Calculated properties

At the DFT (PBEsol) level, ordered W0.5Mo0.5 (Pmmm, #47) ((100)-plane biaxial strain: -4.5%) shows a lattice constant a of 3.270 Å, a lattice constant b of 4.246 Å, a lattice constant c of 8.497 Å, a density of 15.75 g/cm³, a mean distance to the nearest neighbour of 2.678 Å and a shortest distance from W to its first shell of neighbours of 2.677 Å.
In the lab, TaGe2 (P6222) shows a = 4.943 Å (CrSi2 type) and a density of 11.392 g/cm³ (CrSi2 type, X-ray density). According to DFT (PBEsol), TaGe2 (P6222, #180) has a lattice constant a of 4.941 Å, a lattice constant c of 6.731 Å, a density of 11.42 g/cm³ and a mean distance to the nearest neighbour of 2.653 Å.
At the DFT (PBEsol) level, In3NAs2 (Imm2) (+2% biaxial strain in the (001) plane) shows a lattice constant a of 4.101 Å, a lattice constant b of 12.47 Å, a lattice constant c of 5.500 Å, a density of 6.003 g/cm³, a mean distance to the nearest neighbour of 2.334 Å and a shortest distance from As to its first shell of neighbours of 2.608 Å.
According to DFT (PBEsol), ordered Sn0.25Ge0.375Si0.375 (Cm, #8) (uniaxial [100] strain of -1.2%) has a lattice constant a of 26.52 Å, a lattice constant b of 4.115 Å, a lattice constant c of 7.121 Å, a density of 4.633 g/cm³, a mean distance to the nearest neighbour of 2.433 Å and a shortest distance from Sn to its first shell of neighbours of 2.538 Å.